## corundum (Al2O3), hydrogen–oxygen defect pair (H_i–O_i), charge state 0, total spin 1/2, approximate point group C1
r²SCAN on HSE06 geometries results
remark: this charge is never the stable one
combined contribution of all aluminum atoms to the net spin magnetisation: -0.02 electrons
combined contribution of all hydrogen atoms to the net spin magnetisation: 0.01 electrons
combined contribution of all oxygen atoms to the net spin magnetisation: 1.01 electrons

## Heusler Ni2TaGa, after r2SCAN structural relaxation
r²SCAN+SOC results
remark: the lattice has imaginary phonons at 295 K in one or more functionals
ρ₀λ product (constant mean free path approximation): 12.2 ×10⁻¹⁶ Ω m²

## Hf0.5Zr0.5O2:Sm (18.8 cat%) in the monoclinic P21/c phase with compensating V_O on 4.69% of sites, fully relaxed, single Hf13Zr13Sm6O61 SQS
r2SCAN results
remark: not checked against measurements
mean optical dielectric constant: 4.54

## the gas-phase dissociative ionization e⁻ + SeCl(NCO) → SeCl⁺ + NCO + 2 e⁻
PBE0-D3(BJ)//ωB97X-D3(BJ) results
remark: not checked against measurements
0 K thermochemical threshold energy: 11.78 eV